[r²SCAN+rVV10 shifted to the HSE06 gap] triclinic C21H14ClNO [P-1]: energy at which direct absorption first reaches 1 per micrometre = 3.44 eV, calculated energy difference ΔE (absorption onset minus band gap) = 0.00 eV, energy at which direct absorption first reaches 10 per micrometre = 3.47 eV, α at 589 nm (direct transitions only) = 0.00 per μm, ideal solar cell efficiency η (thickness L = 0.5 μm, direct absorption) = 1.5 %
[r2SCAN meta-GGA] monoclinic MnCo4Sn6 [Cm]: net spin moment = 0.0 μB per atom
[r2SCAN meta-GGA] cubic ScBe13 [Fm-3c]: bulk modulus B = 115 GPa
[r2SCAN meta-GGA] tetragonal HoCr4Al8 [I4/mmm]: V_zz(Cr) = -3.22 ×10²¹ V/m², quadrupole asymmetry parameter for chromium = 0.20, absolute value of the nuclear quadrupole coupling constant of chromium = 11.7 MHz, highest zero-field quadrupole resonance frequency of the Cr nuclei = 5.88 MHz
[r2SCAN meta-GGA] Tutton salt K2Mg(SeO4)2·6H2O: mean atoms-in-molecules (AIM) basin volume for K = 21.2 Å³, mean atoms-in-molecules (AIM) basin volume for Mg = 4.6 Å³, mean atoms-in-molecules (AIM) basin volume for H = 1.7 Å³, mean atoms-in-molecules (AIM) basin volume for Se = 8.7 Å³, mean atoms-in-molecules (AIM) basin volume for O = 18.2 Å³
[r²SCAN+rVV10 shifted to the HSE06 gap] Re4Xe3O10F14 [P-1]: real part of the refractive index at 589 nm with the electric field 28° off the b axis = 1.76, principal refractive index at 589 nm (axis inclined 52° to c) = 1.85, principal refractive index at 589 nm (axis inclined 38° to c) = 2.17
[r²SCAN+U+rVV10] Tl2MnGeCl6 [R-3]: hole effective mass m_h* in the (001) plane = 1.2 m0, m_h* along c = 1.1 m0
[r2SCAN meta-GGA] LaRhAl2 [Cmcm]: volume = 21 Å^3/atom
[r²SCAN+rVV10] Ba5P9 [Fdd2]: Ba 5p orbital occupancy per atom = 6.0, occupied Ba 5p band center relative to the Fermi level = -13.70 eV, P 3p orbital occupancy per atom = 4.0, occupied P 3p band center relative to the Fermi level = -3.37 eV
[r2SCAN meta-GGA] tetragonal SrCa4Cu2N4 [P4/ncc]: m_e* (∥ ab) = 0.75 m0, electron effective mass along c = 1.2 m0
[r2SCAN meta-GGA] monoclinic Cs2HAsO4·2H2O [P2_1/c]: effective mass of holes in a direction inclined at 6° to [101] = 22 m0
[r2SCAN meta-GGA] La3Pd4 [R-3]: average QTAIM charge of La = 1.46 e, average QTAIM charge of Pd = -1.09 e